Calculations on AuNb₇ (Im3̄m) with GGA-PBE (remark: doubtful: it includes the strain energy of another functional's geometry) yield a mixing energy relative to Nb and Au in the Im3̄m structure of -52.97 meV/atom.